ordered MoSe0.5S1.5 (Cm) was studied in PBE0@PBE, where its theoretical minimum direct band gap equals 2.594 eV.
a Cd2IP(11-20) slab (R3m) (4.3 Å thin film) was studied in PBE+D3, where its theoretical minimum direct band gap equals 2.508 eV.